DFT results

YPd$_2$Bi (Pm$\bar{3}$m, no. 221) by PBEsol -> total-energy difference E − E(ordered Fm$\bar{3}$m) 103.3 meV atom⁻¹